Computed values

Task: estimate the r2SCAN+U+rVV10 result for Sn3VO5 (P2_1/c).
Answer: density ρ 6.25 g/cm³, energy above the convex hull of competing phases 38 meV per atom and density of states at the Fermi energy 0.06 per eV per atom

Task: estimate the DFT-r2SCAN result for MgHfAl (P-31m).
Answer: density ρ 6.43 g/cm³, energy above the convex hull of competing phases 59 meV per atom, cohesive energy (E_coh) 4.14 eV per atom and density of states at the Fermi energy 0.34 per eV per atom

Task: estimate the r2SCAN+U result for PtAu2CrO6 (Pc).
Answer: density ρ 9.97 g/cm³, energy above the convex hull of competing phases 30 meV per atom and density of states at the Fermi energy 0.30 per eV per atom

Q: What does DFT-r2SCAN give for Fe3CoAl4 (R3) (spin-paired calculation)?
A: The density ρ is 5.83 g/cm³, the cohesive energy (E_coh) is 4.14 eV per atom and the density of states at the Fermi energy is 1.098 per eV per atom.